Relaxed structures from a DFT study of these cases:
- Pt on Si's site with added H near the interface of SiO2 on Si0.75Ge0.25(001) strained to Si
- Pt on Si's site near the interface of SiO2 on Si0.75Ge0.25(001) strained to Si

They can include metastable forms and reference structures, such as a clean host or a free molecule. Learned potentials proposed many of the starting structures, and made any amorphous part.

A periodic cell (Ge20H7O69PtSi112, charge +1), relaxed in HSE06:
209
Lattice="10.8886 0 0 0 10.8886 0 0.5327 0.1803 30.2467" pbc="T T T"
O 2.836 8.17 0.183
O 8.34 2.692 0.278
Si 4.426 4.108 0.638
Si 1.679 7.075 0.613
Si 3.953 9.294 0.647
Si 1.299 1.248 0.717
Si 7.263 1.547 0.775
Si 7.478 7.354 0.778
Si 9.165 9.085 0.755
Si 9.46 3.756 0.852
Si 2.84 5.398 1.859
Si 5.603 8.178 1.948
Si 8.339 5.5 1.981
Si 0.111 8.176 1.975
Si 2.834 10.894 1.983
Si 5.693 2.749 2.056
Si 8.307 10.827 2.099
Si 0.071 2.582 2.181
Si 4.227 1.378 3.322
Si 1.527 4.043 3.315
Si 4.226 6.755 3.264
Si 1.484 9.521 3.35
Si 7.015 4.125 3.398
Si 9.716 6.778 3.382
Si 6.871 9.524 3.406
Si 9.632 1.253 3.516
Si 2.893 2.732 4.708
Ge 5.55 5.42 4.741
Si 2.889 8.144 4.652
Si 8.311 8.16 4.705
Si 8.33 2.729 4.771
Ge 0.163 5.375 4.755
Ge 0.136 10.791 4.838
Ge 5.521 10.882 4.781
Ge 1.535 1.364 6.143
Si 4.21 4.049 6.148
Ge 1.558 6.8 6.12
Ge 6.955 6.815 6.142
Si 4.167 9.474 6.134
Ge 6.948 1.38 6.161
Si 9.682 4.023 6.172
Si 9.624 9.442 6.182
Si 5.563 2.724 7.532
Si 2.891 5.414 7.531
Si 8.324 5.401 7.499
Si 0.133 8.118 7.512
Si 5.545 8.168 7.524
Si 2.86 10.843 7.524
Si 8.304 10.848 7.527
Si 0.141 2.684 7.553
Si 9.649 1.312 8.902
Si 4.198 1.353 8.856
Si 1.537 4.034 8.87
Si 6.972 4.05 8.864
Si 4.211 6.8 8.909
Si 9.668 6.761 8.857
Si 1.496 9.468 8.87
Si 6.918 9.514 8.877
Si 8.307 2.697 10.247
Ge 11.023 5.368 10.237
Si 8.303 8.135 10.181
Si 2.9 2.712 10.253
Ge 5.604 5.402 10.258
Si 2.85 8.171 10.282
Ge 11.02 10.799 10.285
Ge 5.528 10.884 10.264
Ge 1.553 1.326 11.648
Si 9.677 3.998 11.633
Si 9.58 9.419 11.635
Ge 6.892 1.407 11.681
Si 4.245 4.048 11.658
Ge 1.491 6.749 11.681
Ge 7.008 6.802 11.662
Si 4.172 9.536 11.683
Si 8.252 10.828 12.949
Si 11.05 2.668 13.005
Si 2.955 5.42 13.035
Si 8.465 5.424 13.02
Si 10.881 8.021 13.034
Si 5.585 8.197 12.977
Si 5.56 2.793 13.145
Si 2.848 10.868 13.128
Si 9.611 1.281 14.243
Si 1.584 4.018 14.312
Si 1.364 9.417 14.32
Si 4.276 6.886 14.362
Si 6.899 9.546 14.358
Si 4.184 1.42 14.527
Si 7.021 4.187 14.452
Pt 9.463 6.873 14.578
Si 8.373 2.682 15.646
Si 10.872 10.767 15.623
Ge 11.142 5.387 15.697
Si 2.813 8.187 15.663
Ge 5.79 5.751 15.829
H 9.913 7.872 15.868
Ge 5.615 10.922 15.905
Si 3.039 2.992 15.97
Si 8.222 8.414 15.978
O 1.048 0.934 16.29
Si 10.058 3.659 16.923
Si 4.195 4.667 17.098
Si 1.789 6.633 17.067
Si 3.965 9.627 17.071
Si 7.287 1.269 17.153
Si 9.373 9.933 17.234
Si 0.796 2.043 17.444
O 2.307 2.647 17.44
Ge 6.914 7.173 17.536
O 2.987 5.661 17.606
H 3.042 10.579 17.745
O 8.401 0.244 17.78
H 9.607 4.127 18.243
O 1.023 7.293 18.332
O 6.683 2.144 18.37
O 4.974 4.141 18.419
O 9.949 9.072 18.499
Si 5.311 8.592 18.635
O 11.173 1.27 18.762
Si 6.271 3.504 19.132
O 7.538 4.524 19.176
O 9.574 6.495 19.203
Si 10.615 7.749 19.175
Si 8.014 6.066 19.432
O 5.908 9.889 19.448
O 4.741 7.564 19.775
Si 10.924 1.289 20.365
O 5.825 3.148 20.618
O 11.102 8.188 20.645
O 9.344 1.228 20.749
O 0.68 2.662 20.873
O 4.658 0.82 21.021
O 7.766 6.355 21.011
Si 5.645 10.44 20.96
O 0.72 10.829 20.958
O 3.252 2.99 21.267
Si 4.57 7.699 21.392
Si 4.71 2.37 21.486
O 7.061 10.907 21.541
O 1.603 5.008 21.637
Si 10.965 9.486 21.607
O 3.051 7.3 21.744
Si 8.608 0.275 21.847
Si 1.777 3.39 21.802
O 4.948 9.228 21.783
O 9.381 9.743 21.833
O 5.538 6.705 22.2
Si 7.025 6.134 22.446
Si 2.333 6.109 22.571
O 6.982 4.575 22.889
O 5.22 2.541 23.007
O 0.801 9.207 23.008
O 8.728 0.953 23.294
O 1.482 2.86 23.291
O 3.469 5.279 23.366
O 7.712 6.981 23.635
O 1.332 6.734 23.659
Si 6.206 3.513 23.85
H 1.922 3.253 24.05
Si 0.668 8.108 24.184
O 10.021 7.801 24.481
Si 8.087 1.211 24.746
O 7.212 2.57 24.683
O 5.328 4.362 24.907
Si 3.912 5.125 24.902
Si 8.605 7.248 24.96
O 7.181 10.812 25.171
O 2.736 4.208 25.547
O 1.372 8.655 25.507
O 4.045 6.571 25.586
O 9.319 1.446 25.76
O 8.776 5.846 25.764
O 7.969 8.386 25.925
O 5.449 8.82 25.968
H 2.841 10.624 26.108
Si 6.884 9.563 26.17
O 0.763 2.681 26.401
Si 4.543 7.663 26.672
Si 2.153 9.458 26.67
Si 10.158 2.238 26.881
Si 2.034 3.566 26.852
O 9.37 3.62 27.22
Si 8.986 5.2 27.233
O 3.249 8.415 27.29
O 3.125 2.631 27.58
O 5.305 4.151 27.667
O 6.918 10.189 27.668
O 1.623 4.778 27.824
O 5.39 6.833 27.785
O 1.093 9.966 27.784
O 5.365 1.449 28.003
O 7.606 5.377 28.045
O 10.187 6.029 27.965
O 10.345 1.187 28.108
Si 4.572 2.829 28.263
Si 6.029 5.449 28.337
Si 6.154 0.236 28.741
Si 0.589 5.523 28.806
Si 11.022 10.769 28.803
O 9.927 9.741 29.428
O 1.402 6.714 29.534
H 7.734 7.291 29.593
O 5.115 10.197 29.568
O 7.225 0.935 29.719
O 4.412 3.136 29.847
O 10.933 4.451 29.876
O 5.791 5.358 29.946
H 2.393 2.367 29.994
O 0.958 0.342 30.11

A periodic cell (Ge20H7O69PtSi112, charge -2, net moment 1 μB), relaxed in HSE06:
209
Lattice="10.8886 0 0 0 10.8886 0 0.5327 0.1803 30.2467" pbc="T T T"
O 2.825 8.206 0.158
O 8.328 2.726 0.263
Si 1.667 7.112 0.606
Si 3.943 9.327 0.645
Si 1.288 1.293 0.721
Si 4.41 4.138 0.653
Si 7.254 1.581 0.776
Si 7.467 7.397 0.785
Si 9.158 9.123 0.762
Si 9.44 3.794 0.857
Si 2.823 5.436 1.86
Si 2.826 0.047 1.978
Si 8.327 5.54 1.987
Si 0.108 8.217 1.97
Si 5.589 8.219 1.956
Si 5.686 2.785 2.06
Si 8.298 10.868 2.103
Si 0.053 2.621 2.184
Si 4.216 1.42 3.326
Si 1.508 4.088 3.323
Si 4.211 6.795 3.272
Si 7.002 4.166 3.407
Si 9.711 6.828 3.378
Si 1.477 9.565 3.352
Si 6.86 9.569 3.414
Si 9.618 1.296 3.528
Si 2.884 2.78 4.712
Si 2.877 8.19 4.662
Si 8.309 8.207 4.708
Ge 5.515 0.045 4.791
Si 8.317 2.776 4.786
Ge 0.15 5.436 4.761
Ge 5.541 5.465 4.755
Ge 0.133 10.837 4.846
Ge 1.544 6.854 6.14
Ge 6.961 6.86 6.146
Si 4.161 9.521 6.14
Ge 1.529 1.418 6.153
Ge 6.936 1.431 6.183
Si 4.194 4.095 6.164
Si 9.665 4.091 6.175
Si 9.616 9.494 6.194
Si 0.136 2.766 7.543
Si 8.309 5.449 7.532
Si 2.881 5.468 7.548
Si 5.557 8.218 7.517
Si 11.005 8.171 7.538
Si 2.856 10.893 7.534
Si 8.305 10.908 7.546
Si 5.552 2.779 7.558
Si 4.193 1.4 8.88
Si 9.644 1.423 8.89
Si 1.519 4.095 8.896
Si 6.945 4.106 8.913
Si 9.655 6.808 8.893
Si 4.227 6.856 8.899
Si 1.484 9.539 8.881
Si 6.926 9.552 8.888
Si 8.288 8.179 10.223
Si 2.888 2.765 10.273
Si 8.312 2.775 10.294
Ge 11.01 5.416 10.286
Ge 5.578 5.474 10.308
Si 2.867 8.217 10.252
Ge 5.544 10.928 10.272
Ge 10.999 10.917 10.255
Si 9.618 9.524 11.583
Ge 1.54 1.394 11.678
Ge 6.909 1.435 11.713
Si 4.209 4.095 11.709
Si 9.626 4.108 11.727
Ge 1.51 6.847 11.659
Ge 7.018 6.816 11.731
Si 4.171 9.584 11.672
Si 10.89 8.148 12.936
Si 11.023 2.737 13.036
Si 5.554 8.236 12.98
Si 8.237 10.813 12.982
Si 2.868 5.45 13.079
Si 2.884 10.932 13.128
Si 5.565 2.822 13.165
Si 8.463 5.553 13.191
Si 9.627 1.278 14.249
Si 1.419 9.435 14.215
Si 1.498 4.072 14.435
Si 4.253 6.894 14.365
Si 6.883 9.502 14.426
Si 4.205 1.448 14.529
Si 7.041 4.183 14.454
Pt 9.807 6.904 14.576
H 10.757 7.834 15.501
Si 10.889 10.678 15.551
Si 8.368 2.637 15.674
Si 2.72 8.118 15.659
Ge 5.778 5.731 15.812
Si 8.264 8.165 15.784
Si 3.011 2.978 15.923
Ge 5.557 10.895 15.887
Ge 10.995 5.304 15.956
O 1.091 0.736 16.343
Si 3.904 9.572 17.043
Si 7.293 1.152 17.12
Si 10.073 3.452 17.054
Si 4.207 4.61 17.06
Si 1.785 6.49 17.13
Si 9.349 9.725 17.055
Si 0.838 1.884 17.444
O 2.321 2.555 17.403
Ge 6.894 7.201 17.49
O 3.078 5.631 17.686
O 8.386 10.938 17.653
H 3.015 10.501 17.791
O 5.017 3.966 18.325
O 6.804 2.014 18.428
H 9.62 3.737 18.433
O 1.106 7.207 18.444
O 9.977 8.968 18.393
Si 5.269 8.537 18.589
O 0.459 1.139 18.837
Si 6.319 3.407 19.074
Si 10.617 7.674 19.123
O 7.537 4.48 19.158
O 9.574 6.42 19.185
Si 7.986 6.044 19.345
O 5.866 9.835 19.447
O 4.666 7.555 19.782
Si 10.956 1.209 20.381
O 5.834 3.107 20.583
O 11.02 8.142 20.635
O 9.355 1.145 20.707
Si 5.621 10.399 20.935
O 4.642 0.788 21.034
O 0.648 2.59 20.963
O 7.74 6.337 20.959
O 0.711 10.77 21.065
O 3.25 2.967 21.248
Si 4.716 2.348 21.443
Si 4.539 7.688 21.38
O 7.039 10.874 21.532
Si 10.92 9.41 21.613
O 1.591 4.959 21.666
Si 8.59 0.233 21.81
Si 1.782 3.339 21.813
O 3.026 7.285 21.792
O 4.927 9.209 21.805
O 9.343 9.694 21.884
O 5.514 6.692 22.195
Si 7.012 6.13 22.381
Si 2.326 6.068 22.579
O 6.98 4.576 22.866
O 5.211 2.544 22.98
O 0.762 9.106 23.017
O 8.714 0.956 23.248
O 1.554 2.827 23.329
O 3.479 5.247 23.366
O 7.699 6.969 23.596
O 1.332 6.653 23.708
Si 6.204 3.512 23.81
H 2.014 3.257 24.053
Si 0.652 8.029 24.198
O 10.012 7.718 24.526
Si 8.094 1.22 24.699
O 7.211 2.572 24.654
O 5.343 4.349 24.901
Si 3.936 5.124 24.893
Si 8.559 7.22 24.936
O 7.196 10.824 25.159
O 1.347 8.603 25.522
O 2.759 4.234 25.572
O 4.08 6.581 25.561
O 9.336 1.468 25.707
O 8.686 5.823 25.764
O 7.941 8.382 25.895
O 5.436 8.854 25.966
H 2.816 10.587 26.068
Si 6.883 9.58 26.156
O 0.765 2.711 26.399
Si 4.553 7.673 26.656
Si 2.135 9.431 26.659
Si 10.157 2.247 26.85
Si 2.038 3.588 26.861
O 9.354 3.617 27.202
Si 8.966 5.195 27.227
O 3.246 8.401 27.278
O 3.122 2.643 27.587
O 5.299 4.171 27.665
O 6.921 10.212 27.653
O 1.624 4.795 27.837
O 5.413 6.849 27.763
O 1.091 9.965 27.775
O 10.187 6.033 27.914
O 5.366 1.47 27.994
O 10.338 1.183 28.063
O 7.609 5.366 28.081
Si 4.571 2.847 28.269
Si 6.027 5.463 28.345
Si 6.157 0.257 28.737
Si 0.575 5.551 28.8
Si 11.024 10.785 28.792
O 9.927 9.771 29.423
O 1.381 6.751 29.517
H 7.722 7.341 29.595
O 5.115 10.215 29.551
O 7.226 0.964 29.706
O 4.415 3.159 29.846
O 10.898 4.489 29.86
O 5.763 5.391 29.942
H 2.374 2.427 30.006
O 0.972 0.394 30.069

A periodic cell (Ge20H7O69PtSi112, charge -1), relaxed in HSE06:
209
Lattice="10.8886 0 0 0 10.8886 0 0.5327 0.1803 30.2467" pbc="T T T"
O 2.843 8.173 0.171
O 8.347 2.692 0.269
Si 1.685 7.081 0.616
Si 1.305 1.256 0.725
Si 4.43 4.116 0.652
Si 3.957 9.298 0.651
Si 7.268 1.552 0.78
Si 7.485 7.361 0.781
Si 9.172 9.091 0.761
Si 9.462 3.758 0.856
Si 2.845 5.405 1.866
Si 8.346 5.502 1.982
Si 0.121 8.183 1.976
Si 5.608 8.184 1.952
Si 2.84 10.898 1.985
Si 5.701 2.754 2.061
Si 8.314 10.833 2.103
Si 0.075 2.588 2.186
Si 4.235 1.381 3.326
Si 1.532 4.049 3.322
Si 4.234 6.76 3.272
Si 7.024 4.128 3.404
Si 9.729 6.78 3.378
Si 1.494 9.525 3.357
Si 6.881 9.527 3.412
Si 9.639 1.257 3.524
Si 2.902 2.736 4.71
Ge 5.561 5.424 4.749
Si 2.899 8.15 4.662
Si 8.326 8.156 4.703
Si 8.337 2.733 4.78
Ge 0.172 5.388 4.761
Ge 0.148 10.796 4.845
Ge 5.533 10.888 4.786
Ge 1.569 6.807 6.134
Ge 6.976 6.815 6.147
Si 4.184 9.477 6.142
Ge 1.548 1.372 6.151
Ge 6.959 1.381 6.173
Si 9.69 4.035 6.174
Si 4.217 4.051 6.154
Si 9.64 9.435 6.182
Si 5.573 2.73 7.542
Si 2.904 5.418 7.539
Si 8.337 5.404 7.518
Si 0.147 8.124 7.532
Si 5.572 8.167 7.526
Si 2.874 10.848 7.528
Si 8.319 10.836 7.524
Si 0.149 2.702 7.55
Si 9.667 1.311 8.878
Si 4.212 1.356 8.866
Si 6.979 4.05 8.884
Si 1.537 4.051 8.881
Si 4.239 6.803 8.908
Si 9.68 6.764 8.881
Si 1.518 9.482 8.883
Si 6.946 9.503 8.891
Si 8.316 2.666 10.234
Si 8.332 8.142 10.221
Si 2.904 2.721 10.25
Ge 5.621 5.416 10.284
Ge 11.039 5.384 10.271
Si 2.884 8.167 10.276
Ge 11.024 10.823 10.278
Ge 5.549 10.877 10.262
Si 9.669 3.972 11.613
Si 9.655 9.43 11.647
Ge 1.573 1.334 11.653
Ge 6.911 1.38 11.699
Si 4.244 4.046 11.667
Ge 1.506 6.817 11.686
Ge 7.049 6.786 11.707
Si 4.207 9.533 11.69
Si 11.052 2.673 12.999
Si 8.442 5.318 13.04
Si 2.94 5.433 13.023
Si 5.619 8.203 13.002
Si 8.263 10.784 12.965
Si 5.528 2.744 13.142
Si 10.886 8.021 13.083
Si 2.877 10.872 13.127
Si 9.617 1.271 14.233
Si 1.545 4.064 14.321
Si 1.385 9.438 14.273
Si 6.973 4.131 14.411
Si 4.273 6.887 14.356
Si 6.955 9.491 14.44
Si 4.173 1.406 14.531
Pt 9.421 6.829 14.529
H 8.448 5.977 15.478
Si 8.364 2.669 15.628
Si 2.797 8.195 15.645
Si 10.882 10.745 15.598
Ge 11.062 5.42 15.701
Ge 5.793 5.749 15.813
Si 3.01 3.002 15.93
Ge 5.609 10.911 15.891
Si 8.342 8.284 15.99
O 1.047 0.909 16.3
Si 10.053 3.648 16.913
Si 1.763 6.63 17.042
Si 7.295 1.246 17.133
Si 4.179 4.666 17.056
Si 3.938 9.636 17.067
Si 9.38 9.889 17.194
Si 0.785 2.04 17.423
O 2.293 2.656 17.417
Ge 6.864 7.246 17.531
O 2.973 5.66 17.581
H 3.006 10.597 17.716
O 8.405 0.209 17.754
H 9.581 4.059 18.25
O 1.026 7.274 18.346
O 6.715 2.133 18.372
O 4.951 4.104 18.381
O 9.988 9.108 18.517
Si 5.256 8.587 18.638
O 11.207 1.283 18.778
Si 6.262 3.501 19.091
Si 10.604 7.747 19.149
O 7.506 4.545 19.173
O 9.539 6.515 19.19
Si 7.962 6.105 19.386
O 5.877 9.873 19.481
O 4.652 7.592 19.809
Si 10.916 1.275 20.357
O 5.806 3.148 20.589
O 11.083 8.159 20.647
O 9.331 1.209 20.738
O 0.647 2.639 20.932
O 4.638 0.82 21.045
O 7.74 6.376 20.994
Si 5.622 10.434 20.975
O 0.701 10.814 20.968
O 3.234 2.994 21.263
Si 4.536 7.718 21.415
Si 4.699 2.379 21.461
Si 10.943 9.462 21.588
O 7.038 10.908 21.568
O 1.583 4.998 21.664
Si 8.594 0.26 21.832
Si 1.764 3.378 21.816
O 3.023 7.316 21.809
O 4.927 9.239 21.832
O 9.36 9.725 21.836
O 5.514 6.717 22.218
Si 7.01 6.152 22.418
Si 2.31 6.103 22.592
O 6.979 4.593 22.878
O 5.206 2.566 22.99
O 0.778 9.186 23
O 8.735 0.941 23.286
O 1.507 2.857 23.32
O 3.454 5.273 23.38
O 7.705 6.986 23.624
O 1.305 6.71 23.693
Si 6.204 3.526 23.824
H 1.971 3.262 24.057
Si 0.654 8.103 24.182
O 10.009 7.811 24.509
Si 8.085 1.216 24.725
O 7.209 2.574 24.655
O 5.338 4.368 24.904
Si 3.921 5.125 24.904
Si 8.585 7.25 24.951
O 7.176 10.823 25.17
O 1.371 8.666 25.496
O 2.755 4.205 25.564
O 4.05 6.573 25.589
O 9.313 1.46 25.747
O 8.759 5.851 25.763
O 7.945 8.386 25.921
O 5.434 8.837 25.974
H 2.847 10.624 26.108
Si 6.874 9.575 26.167
O 0.764 2.685 26.406
Si 4.539 7.669 26.673
Si 2.147 9.46 26.664
Si 10.153 2.243 26.873
Si 2.035 3.569 26.86
O 9.368 3.627 27.211
Si 8.982 5.206 27.23
O 3.238 8.412 27.288
O 3.12 2.632 27.596
O 5.297 4.16 27.667
O 6.916 10.2 27.664
O 1.618 4.787 27.82
O 5.393 6.842 27.784
O 1.087 9.975 27.773
O 5.366 1.458 28.003
O 7.603 5.376 28.045
O 10.185 6.034 27.958
O 10.335 1.187 28.095
Si 4.571 2.836 28.272
Si 6.026 5.455 28.341
Si 6.155 0.244 28.745
Si 0.586 5.529 28.809
Si 11.021 10.777 28.801
O 9.932 9.748 29.426
O 1.403 6.718 29.532
H 7.741 7.305 29.593
O 5.116 10.201 29.563
O 7.229 0.944 29.715
O 4.42 3.144 29.851
O 10.929 4.45 29.866
O 5.789 5.366 29.945
H 2.399 2.378 30.004
O 0.968 0.362 30.091

A periodic cell (Ge20H7O69PtSi112, charge -3), relaxed in HSE06:
209
Lattice="10.8886 0 0 0 10.8886 0 0.5327 0.1803 30.2467" pbc="T T T"
O 2.835 8.188 0.148
O 8.342 2.702 0.253
Si 1.683 7.1 0.63
Si 1.312 1.279 0.74
Si 4.424 4.124 0.671
Si 3.949 9.305 0.663
Si 7.268 1.568 0.796
Si 7.485 7.379 0.802
Si 9.166 9.102 0.773
Si 9.451 3.762 0.873
Si 2.837 5.416 1.869
Si 2.838 0.018 1.989
Si 8.343 5.509 1.986
Si 0.109 8.198 1.981
Si 5.597 8.2 1.958
Si 5.697 2.768 2.071
Si 8.308 10.839 2.107
Si 0.061 2.59 2.192
Si 4.223 1.398 3.327
Si 1.525 4.052 3.32
Si 4.22 6.78 3.275
Si 7.021 4.142 3.414
Si 9.715 6.797 3.377
Si 1.49 9.535 3.36
Si 6.874 9.537 3.416
Si 9.62 1.27 3.535
Si 2.892 2.747 4.707
Ge 0.142 5.384 4.746
Ge 5.543 5.433 4.748
Si 2.884 8.159 4.658
Si 8.316 8.168 4.693
Si 8.319 2.745 4.783
Ge 0.132 10.801 4.846
Ge 5.511 10.892 4.781
Ge 1.54 6.812 6.121
Ge 6.968 6.826 6.145
Si 4.166 9.483 6.144
Ge 1.537 1.381 6.152
Ge 6.941 1.386 6.173
Si 9.673 4.039 6.179
Si 4.202 4.058 6.157
Si 9.622 9.439 6.181
Si 0.132 2.711 7.548
Si 5.555 2.736 7.542
Si 2.873 5.423 7.527
Si 8.321 5.406 7.519
Si 11.012 8.126 7.528
Si 5.554 8.174 7.522
Si 2.858 10.849 7.53
Si 8.303 10.842 7.519
Si 9.644 1.33 8.871
Si 4.194 1.363 8.866
Si 1.518 4.055 8.883
Si 6.955 4.059 8.885
Si 4.2 6.813 8.884
Si 9.659 6.772 8.884
Si 1.493 9.489 8.881
Si 6.93 9.507 8.89
Si 8.306 2.688 10.24
Si 8.303 8.144 10.227
Si 2.882 2.721 10.256
Ge 5.571 5.428 10.258
Ge 11.018 5.384 10.276
Si 2.859 8.17 10.271
Ge 10.987 10.828 10.274
Ge 5.533 10.881 10.261
Si 9.638 3.999 11.642
Ge 1.542 1.339 11.661
Ge 6.911 1.379 11.696
Si 4.229 4.046 11.669
Ge 1.495 6.814 11.692
Ge 6.999 6.776 11.687
Si 9.64 9.42 11.655
Si 4.182 9.538 11.686
Si 11.039 2.697 13.016
Si 2.917 5.416 13.038
Si 8.409 5.395 13.033
Si 5.595 8.212 12.997
Si 8.246 10.775 12.977
Si 5.535 2.75 13.137
Si 10.854 8.004 13.08
Si 2.859 10.874 13.13
Si 9.619 1.263 14.235
Si 1.382 9.402 14.258
Si 1.541 4.059 14.38
Si 6.997 4.137 14.396
Si 4.262 6.882 14.353
Si 4.171 1.421 14.519
Pt 9.472 6.796 14.543
Si 6.898 9.515 14.457
H 8.513 5.933 15.497
Si 8.385 2.673 15.637
Si 10.884 10.709 15.579
Si 2.774 8.157 15.661
Ge 11.085 5.429 15.767
Ge 5.802 5.737 15.792
Si 3.019 2.994 15.913
Si 8.303 8.278 15.88
Ge 5.578 10.935 15.888
O 1.068 0.83 16.318
Si 10.104 3.614 16.926
Si 4.21 4.644 17.046
Si 7.311 1.226 17.122
Si 1.803 6.557 17.086
Si 3.928 9.62 17.056
Si 9.361 9.831 17.133
Si 0.812 1.992 17.408
O 2.321 2.608 17.406
Ge 6.882 7.249 17.491
O 8.411 0.166 17.729
O 3.062 5.658 17.656
H 2.997 10.54 17.766
H 9.63 3.956 18.286
O 6.78 2.088 18.412
O 4.995 4.038 18.351
O 1.079 7.237 18.397
O 9.994 9.057 18.463
Si 5.27 8.572 18.609
O 0.379 1.256 18.797
Si 6.305 3.471 19.078
Si 10.622 7.721 19.123
O 7.531 4.532 19.173
O 9.561 6.485 19.195
Si 7.974 6.101 19.352
O 5.882 9.862 19.472
O 4.67 7.59 19.807
Si 10.934 1.265 20.355
O 5.83 3.149 20.587
O 11.064 8.158 20.636
O 9.345 1.203 20.73
O 4.646 0.822 21.037
O 0.652 2.627 20.96
O 7.739 6.376 20.974
Si 5.627 10.432 20.953
O 0.703 10.808 20.996
O 3.25 2.997 21.258
Si 4.718 2.382 21.445
Si 4.55 7.723 21.404
Si 10.933 9.45 21.58
O 7.04 10.912 21.557
O 1.595 4.993 21.67
Si 8.596 0.262 21.818
Si 1.781 3.372 21.816
O 3.036 7.317 21.812
O 4.93 9.247 21.828
O 9.353 9.723 21.842
O 5.525 6.732 22.228
Si 7.023 6.161 22.399
Si 2.324 6.102 22.588
O 6.984 4.604 22.878
O 5.215 2.57 22.982
O 0.767 9.169 22.996
O 8.731 0.948 23.273
O 1.544 2.859 23.33
O 3.466 5.274 23.382
O 7.73 6.99 23.609
O 1.316 6.703 23.694
Si 6.209 3.532 23.816
H 2.003 3.28 24.06
Si 0.662 8.094 24.182
O 10.024 7.797 24.535
O 7.216 2.582 24.648
Si 8.094 1.226 24.716
O 5.342 4.365 24.903
Si 3.931 5.134 24.907
Si 8.587 7.251 24.95
O 7.188 10.834 25.173
O 1.393 8.667 25.484
O 2.757 4.232 25.575
O 4.073 6.587 25.579
O 9.331 1.475 25.725
O 8.743 5.853 25.766
O 7.947 8.396 25.91
O 5.44 8.852 25.98
H 2.86 10.622 26.111
Si 6.881 9.588 26.175
O 0.771 2.704 26.404
Si 4.552 7.676 26.677
Si 2.154 9.461 26.665
Si 10.161 2.252 26.868
Si 2.041 3.585 26.872
O 9.365 3.631 27.199
Si 8.984 5.211 27.235
O 3.244 8.409 27.284
O 3.131 2.641 27.588
O 5.306 4.166 27.667
O 6.922 10.215 27.668
O 1.623 4.792 27.838
O 5.406 6.844 27.779
O 1.081 9.978 27.755
O 10.197 6.037 27.941
O 5.367 1.462 28.002
O 10.339 1.188 28.075
O 7.608 5.377 28.052
Si 4.579 2.842 28.28
Si 6.032 5.457 28.355
Si 6.155 0.252 28.761
Si 0.584 5.54 28.827
Si 11.031 10.787 28.803
O 9.945 9.767 29.431
O 1.4 6.732 29.535
H 7.727 7.317 29.615
O 5.113 10.204 29.561
O 7.224 0.962 29.721
O 4.424 3.156 29.851
O 10.907 4.462 29.867
O 5.785 5.371 29.95
H 2.399 2.426 30.037
O 1.008 0.393 30.055
